{"compound": "clean Si(001)-2×1 at an in-plane strain of +3.0%", "system": "neutral Sn atom on Si's site, periodic surface cell, 2.51 nm²", "method": "HSE06-D3(BJ)//r2SCAN+rVV10", "remark": "r2SCAN+rVV10 missed its lab check", "segregation energy from the ninth atomic layer to the sixth atomic layer (negative if favourable) [eV]": -0.02}
{"compound": "H-covered diamond(001)-2×1", "system": "neutral Ge atom on C's site, 1.01 nm² cell", "method": "RPBE//r2SCAN+rVV10", "remark": "r2SCAN+rVV10 missed its lab check", "segregation energy from the ninth atomic layer to the sixth atomic layer (negative if favourable) [eV]": -0.04}